DFT results

Task: estimate the CCSD(T)//ωB97X-D3(BJ) result for Cl-atom loss on electron ionization of gaseous PHCl (products: PH⁺ + Cl + 2 e⁻) (remark: not checked against measurements).
Answer: thermochemical threshold energy at 0 K 13.36 eV

Q: What does CCSD(T)//ωB97X-D3(BJ) give for the gas-phase dissociative ionization e⁻ + CH2F2 → CHF2⁺ + H + 2 e⁻?
A: The thermochemical threshold energy at 0 K is 12.99 eV.

Task: estimate the CCSD(T)//ωB97X-D3(BJ) result for the Nb⁺ + Cl + 2e⁻ channel of gas-phase NbCl electron ionization (remark: not checked against measurements; an atom's spin-orbit lowering may be too small).
Answer: thermochemical threshold energy at 0 K 11.28 eV

Q: What does r2SCAN-D4//ωB97X-D3(BJ) give for dissociative ionization of gaseous AlH(NCO) to AlH⁺ + NCO + 2e⁻ by electron impact (remark: not checked against measurements)?
A: The thermochemical threshold energy at 0 K is 12.07 eV.

Q: What does PBE0-D3(BJ)//ωB97X-D3(BJ) give for the gas-phase DEA channel GaCl2(NH2) + e⁻ → GaCl2 + NH2⁻ (remark: not checked against measurements)?
A: The thermochemical threshold energy at 0 K is 3.00 eV.

Q: What does CCSD(T)//ωB97X-D3(BJ) give for the gas-phase dissociative ionization e⁻ + tBuOH → OtBu⁺ (rearranged) + H + 2 e⁻ (parent molecule: tert-butanol)?
A: The thermochemical threshold energy at 0 K is 10.45 eV.

Task: estimate the PBE0-D3(BJ)//ωB97X-D3(BJ) result for the H⁻ + GaCl⁺ ion-pair channel of gas-phase GaHCl under electron impact (remark: not checked against measurements).
Answer: thermochemical threshold energy at 0 K 10.20 eV

Q: What does r2SCAN-D4//ωB97X-D3(BJ) give for the gas-phase ion-pair formation e⁻ + CuCl(py) → CuCl⁻ + pyridine⁺ + e⁻ (py: pyridine) (remark: not checked against measurements)?
A: The thermochemical threshold energy at 0 K is 9.46 eV.

Task: estimate the ωB97M-V//ωB97X-D3(BJ) result for the gas-phase dissociative ionization e⁻ + 4-NCC6H4NH2 → C7H4N (SMILES N#Cc1cc[c]cc1) + NH2⁺ + 2 e⁻ (parent molecule: 4-aminobenzonitrile).
Answer: thermochemical threshold energy at 0 K 15.70 eV

Q: What does CCSD(T)//ωB97X-D3(BJ) give for the gas-phase dissociative electron attachment e⁻ + MgEt(OH) → MgEt + OH⁻ (remark: not checked against measurements)?
A: The thermochemical threshold energy at 0 K is 3.03 eV.

Q: What does ωB97M-V//ωB97X-D3(BJ) give for the gas-phase dissociative electron attachment e⁻ + Rh(MeCp)(CO)2 → Rh(CO)2 + MeCp⁻ (remark: not checked against measurements)?
A: The thermochemical threshold energy at 0 K is 2.09 eV.

Q: What does PBE0-D3(BJ)//ωB97X-D3(BJ) give for the gas-phase ion-pair formation e⁻ + AlH3(PMe3) → AlH3⁻ + PMe3⁺ + e⁻ (remark: not checked against measurements)?
A: The thermochemical threshold energy at 0 K is 8.33 eV.